Computed values

(10-12) VCrGeC surface (space group P-3m1, trigonal), ISPIN = 1 / DFT-PBEsol / E_vac − EF 3.98 eV
(11-22) Zr5Pb3S surface (space group P63/mcm, hexagonal) / the study of adsorption in HSE06+D4 (starting from r²SCAN's structures) / energy change on hydrogen adsorption using the HSE06 hybrid functional with Grimme's D4 dispersion -1.29 eV
(13-1) LiAg3Mn2O6 surface (space group C2/m, monoclinic) / DFT-r2SCAN / molecular H2O adsorption energy (DFT, r2SCAN) -0.82 eV
cubic cadmium selenide (space group F-43m, cubic) / r²SCAN+rVV10 / density ρ 5.59 g/cm3 / energy relative to competing phases -379 meV atom⁻¹ / E_coh per atom 2.73 eV per atom; vs expt.: density = 5.74 g/cm³ (zincblende, 300 K); CdSe (P63mc): cohesive energy = 484 kJ/mol (heats of formation)
La3Pt4In7 (space group C2/m, monoclinic) / r²SCAN+rVV10 / modulus of elasticity in shear 30 GPa / Young's modulus 82 GPa
barium tungstate-II / DFT-HSE06 / formation enthalpy -2.64 eV per atom; vs expt.: BaWO4 (I41/a): formation enthalpy = -1703 kJ/mol (298 K)
La6IrO12 (space group R-3, rhombohedral) / r²SCAN+rVV10 / net magnetic moment μ 0.00 μB/atom
Pt2S3 (platinum sesquisulfide) (space group C2/m, monoclinic) / r²SCAN+D4 / formation enthalpy -0.28 eV per atom